Computed values

amorphous In2O3, In atom (bonded to 6 O; 2.64 Å from the defect) at interstitial H (charge -1; as H on metal; nearest metals In at 1.9 Å, In at 1.9 Å, In at 2.6 Å, In at 2.6 Å and In at 3.8 Å)
functional: r2SCAN
remark: such values missed their lab check, which had only other elements; a learned potential made the glass; usually not the lowest form at this charge
nuclear quadrupole interaction constant C_Q(¹¹⁵In): 225 MHz
electric-field-gradient (EFG) asymmetry η: 0.42

a-InGaZnO (In:Ga:Zn = 2:1:1), In atom (bonded to 6 O at 2.06 to 2.61 Å), defect-free, quenched sample 3
functional: r2SCAN
remark: such values missed their lab check, which had only other elements; a learned potential made the glass
nuclear quadrupole interaction constant C_Q(¹¹⁵In): 305 MHz
electric-field-gradient (EFG) asymmetry η: 0.70

a-InGaZnO (In:Ga:Zn = 3:1:2), In atom (bonded to 5 O at 2.02 to 2.24 Å), defect-free, quenched sample 4
functional: r2SCAN
remark: such values missed their lab check, which had only other elements; a learned potential made the glass
nuclear quadrupole interaction constant C_Q(¹¹⁵In): -106 MHz
electric-field-gradient (EFG) asymmetry η: 0.33

a-InGaZnO (In:Ga:Zn = 4:2:3), In atom (bonded to 5 O; 2.68 Å from the defect) at an O vacancy (charge +2; the missing O was bonded to 2 In, 1 Ga and 1 Zn; nearest metals Zn at 1.8 Å, Ga at 2.5 Å, In at 2.6 Å, In at 2.7 Å and Zn at 3.5 Å)
functional: r2SCAN
remark: such values missed their lab check, which had only other elements; a learned potential made the glass; the structure isn't a minimum in HSE06
nuclear quadrupole interaction constant C_Q(¹¹⁵In): 340 MHz
electric-field-gradient (EFG) asymmetry η: 0.21